Simulation summary

At the harmonic transition-state theory on RPBE//rev-vdW-DF2 level, the bond scission of adsorbed SiHOH that gives OH* and SiH* on Si-terminated WSi2(112) with the tetragonal crystal structure (remark: a lower minimum than the products' lies just after the saddle) shows a log10 of the backward rate constant in site⁻¹ s⁻¹ at 300 °C and unit coverages of 6.1.

According to r²SCAN, a Ga atom (neighbours O at 1.87, 1.91, 1.92, 2.01 and 2.06 Å; nearest metal Ga at 3.11 Å; 3.82 Å from the defect) at interstitial H (charge 0; as H on metal; nearest metals Zn at 1.8 Å, Ga at 2.6 Å, Ga at 2.7 Å, Ga at 2.8 Å and Ga at 2.9 Å) in amorphous GaZnO_x (Ga/Zn = 1/1) (remark: a learned potential made the glass; this method's Ga and In couplings were 30 to 70% too small in two measured radicals; the isotropic part lacks core polarization; this form is never the stable one in HSE06) has an A_iso(⁶⁹Ga) of -15.9 MHz, a smallest-magnitude principal value of the ⁶⁹Ga hyperfine tensor of -14.8 MHz, a ⁶⁹Ga hyperfine principal value (intermediate in magnitude) of -16.4 MHz and a principal ⁶⁹Ga HFCC (largest in magnitude) of -16.5 MHz.

At the transition-state theory on r2SCAN+rVV10 level, the reaction N-H* + Hf(NMe2)4 → N-Hf(NMe2)3* + HNMe2 (Hf(NMe2)4 = tetrakis(dimethylamido)hafnium) at a full inhibitor layer of CF3COOH (bound by CF3COOH + NH2* → C2O2F3* + NH3; 3.4 per nm²) on amorphous Si3N4 with 4.3 NH2 and 4.3 NH per nm² (1.16 nm² cell, gas at 10 Pa) (remark: not checked against measurements; its edge-sharing tetrahedra may be unusually reactive; one patch of a glass that a learned potential made; the slab has a lower form; with estimated vibrations) shows an Arrhenius activation energy of the reaction from the adsorbed state at 250 °C of 1.39 eV, a log10(ν / s⁻¹) of the reaction out of the adsorbed state at 250 °C of 9.2, a log10 of the forward rate constant from the adsorbed state (s⁻¹) at 250 °C of -4.1, a log10 of the backward rate constant (s⁻¹) at 250 °C of 11.7 and a log10 of the reaction probability per impingement at T = 250 °C of -15.9.

According to HSE06, the vacancy–carbon complex (Va_{N}–C_{B}) in boron nitride (space group F-43m, #216) (most stable configuration of each charge state) (remark: the pair may not be bound; not checked against measurements) has a lowest eigenvalue of the elastic dipole tensor in charge state +2, with the Fermi level at the VBM (positive for lattice expansion) of -1.8 eV, an intermediate principal double-force moment of the defect (elastic dipole, positive = expansive), charge +2, Fermi level at the top of the valence band of 0.0 eV and a maximum eigenvalue of the elastic dipole tensor P_ij for q = +2 and E_F = E_VBM (positive = expansive) of 0.0 eV.